- low-density non-crystalline InGaZnO₄ (mass density 4.75 g/cm³), Ga atom (bonded to 4 O at 1.81 to 1.89 Å) (the higher in coupling of 2 such), quenched, defect-free, sample ID 7: LAK on r2SCAN geometries (remark: such values missed their lab check; a learned potential made the glass; the sign means little, as η is near 1) nuclear quadrupole coupling constant C_Q of ⁷¹Ga 17.3 MHz